We ran SCAN on YF3 (space group P63/mmc) and found that its hole effective mass mh* harmonically averaged over directions is 2.363 m0. When C10H24Cu2N4O8 (space group P-1) (at 4 gigapascals) is calculated with LDA+U (remark: not the ground state; doubtful), the hole effective mass mh* harmonically averaged over directions is 2.044 m0. We ran PBEsol on IrInF6 (space group R-3) (remark: doubtful) and found that its hole effective mass mh* harmonically averaged over directions is 7.459 m0. When C26H16O2 (space group P2_1/c) is calculated with rVV10 (remark: doubtful: the cell isn't fully relaxed), the hole effective mass mh* harmonically averaged over directions is 1.772 m0. We ran r2SCAN on AgBC4N4 (space group P-43m) (ε_[001] = -1.6%, uniaxial) (remark: doubtful) and found that its hole effective mass mh* harmonically averaged over directions is 4.537 m0. We ran PBEsol on zinc-blende InP (space group F-43m) (+6.75% shear strain between [001] and [110]) and found that its hole effective mass mh* harmonically averaged over directions is 0.110 m0, its strain energy Es is 15.76 meV/atom and its shearing stress is 2.949 GPa. Experimentally, unstrained InP (F-43m) has a hole mass of 0.64 m_e (density-of-states). When epsilon-In2S3 (ε_[0001] = -0.75%, uniaxial) is calculated with PBEsol, the hole effective mass mh* harmonically averaged over directions is 0.681 m0, the strain energy Es is 0.341 meV/atom and the uniaxial stress (tension positive) is -0.621 GPa. When MgScAlTe4 (space group I-4) (+1% uniaxial strain along [110], other dimensions held) is calculated with HSE06 (remark: doubtful), the hole effective mass mh* harmonically averaged over directions is 0.920 m0. When C11H13ClN2O (space group P-1) (uniaxial [100] strain of +1.5%, laterally clamped) is calculated with HSE06+D3 (remark: doubtful), the hole effective mass mh* harmonically averaged over directions is 5.938 m0. We ran LDA on Sc2Si4O11 (space group P-1) (at 6 gigapascals) (remark: doubtful: it relaxed to a cell whose proportions differ from the given one's by over 8%) and found that its hole effective mass mh* harmonically averaged over directions is 2.463 m0. When C10H10Br2N2Pd (space group C2/m) is calculated with LDA (remark: doubtful), the hole effective mass mh* harmonically averaged over directions is 4.180 m0. When CO2 (space group Pnma) is calculated with rVV10, the hole effective mass mh* harmonically averaged over directions is 3.663 m0. We ran r2SCAN on ordered Ca3As1.5P0.5 (space group Cm) and found that its hole effective mass mh* harmonically averaged over directions is 0.440 m0. We ran r2SCAN+D3(BJ) on C6H5FN2 (space group P-1) (at 1.5 gigapascals) (remark: doubtful) and found that its hole effective mass mh* harmonically averaged over directions is 4.223 m0. We ran PBEsol on BaPbSnO4 (space group Cmc21) (remark: doubtful) and found that its hole effective mass mh* harmonically averaged over directions is 1.415 m0. When Pd2GeO6 (space group C2/m) is calculated with r2SCAN+D3(BJ), the hole effective mass mh* harmonically averaged over directions is 2.441 m0. When ZnCd2S2Se (space group P3m1) (at 6 gigapascals) is calculated with PBEsol, the hole effective mass mh* harmonically averaged over directions is 0.275 m0. We ran r2SCAN on LiCs2NF6 (space group Fm-3m) (at 3 gigapascals) (remark: doubtful) and found that its hole effective mass mh* harmonically averaged over directions is 4.157 m0. We ran LDA on TiO2(B) and found that its hole effective mass mh* harmonically averaged over directions is 3.663 m0. Experimentally, TiO2 (anatase, I41/amd) has a hole mass of 0.8 m_e (298 K). When C2H8IN (space group C2/m) (at 4.5 GPa) is calculated with optB88-vdW (remark: doubtful), the hole effective mass mh* harmonically averaged over directions is 2.101 m0. We ran r2SCAN on B6As5Sb (space group Pm) (-3% isotropic strain within the (100) plane) and found that its hole effective mass mh* harmonically averaged over directions is 0.227 m0, its strain energy Es is 29.68 meV/atom and its average in-plane stress (σxx + σyy)/2 (tensile > 0) is -11.48 GPa. We ran TPSS on marcasite FeS2 (ε_[010] = +2.4%, uniaxial) and found that its hole effective mass mh* harmonically averaged over directions is 0.940 m0, its strain energy Es is 8.825 meV/atom and its uniaxial stress (tension positive) is 8.536 GPa. We ran LDA on SrZnSi2O6 (space group R-3) (on the lattice of SrZnC2O6) and found that its hole effective mass mh* harmonically averaged over directions is 1.923 m0. When NbCdZnN3 (space group Cm) is calculated with PBEsol, the hole effective mass mh* harmonically averaged over directions is 1.459 m0 and the median energy of optical transitions is 5.156 eV. We ran PBEsol+D3 on As2S2Se (space group R3m) (-1% isotropic strain within the (0001) plane) and found that its hole effective mass mh* harmonically averaged over directions is 0.437 m0. When KYbO2 (space group R-3m) (on the lattice of RbYbO2) is calculated with mBJ (remark: doubtful), the hole effective mass mh* harmonically averaged over directions is 1.443 m0. When GaIn3Se3S (space group Cm) (+1% isotropic strain within the (100) plane) is calculated with rev-vdW-DF2 (remark: doubtful: the gap is so narrow that the bands may be inverted), the hole effective mass mh* harmonically averaged over directions is 0.129 m0. We ran GLLB-SC on Zn3SeTe2 (space group C222) (remark: doubtful) and found that its hole effective mass mh* harmonically averaged over directions is 0.352 m0. We ran TASK on ZnNa2SiSe4 (space group I-4) (remark: doubtful) and found that its hole effective mass mh* harmonically averaged over directions is 0.787 m0. When MoLu2O6 (space group I-42m) is calculated with mTASK (remark: doubtful), the hole effective mass mh* harmonically averaged over directions is 1.940 m0. When MgPb3TeS2Se (space group P1) (at 1.5 GPa) is calculated with PBEsol (remark: doubtful: the gap is so narrow that the bands may be inverted), the hole effective mass mh* harmonically averaged over directions is 0.217 m0. When CaOF (space group C2/m) (+2.4% isotropic strain within the (001) plane) is calculated with PBEsol (remark: doubtful), the hole effective mass mh* harmonically averaged over directions is 7.572 m0.